DFT results

a single Ru adatom at an Si-decorated B step of Ru(0001) (triangular microfacet, Si in every third edge site) was studied in r2SCAN+rVV10 (remark: this method missed its lab check on metal adatoms; functionals disagree on its spin; the slab's magnetism may be an artefact; the added element's arrangement is assumed), where its step-foot adsorption energy, E_ads = E(slab+atom) − E(slab) − E(atom) equals -5.773 eV. Within DFT (PBEsol), a single Ir adatom at an A step (with a square microfacet), with W in every second site of its edge, of Ir(111) (remark: the same calculation in r2SCAN+rVV10 missed its lab check on metal adatoms; the added element's arrangement is assumed) is found to have a step-foot adsorption energy, E_ads = E(slab+atom) − E(slab) − E(atom) of -8.233 eV. a single Cu adatom at a B step (with a triangular microfacet), with Ni in every second site of its edge, of Cu(111) was studied in DFT (PBEsol) (remark: the same calculation in r2SCAN+rVV10 missed its lab check on metal adatoms; the added element's arrangement is assumed), where its step-foot adsorption energy, E_ads = E(slab+atom) − E(slab) − E(atom) equals -3.853 eV. a single Rh adatom at a B-type step on Rh(111) with 50% Al in the edge row, at every other site was studied in DFT (PBEsol) (remark: the same calculation in r2SCAN+rVV10 missed its lab check on metal adatoms; the adatom is metastable, as it's lower once it enters or rearranges the surface; the added element's arrangement is assumed), where its step-foot adsorption energy, E_ads = E(slab+atom) − E(slab) − E(atom) equals -5.962 eV.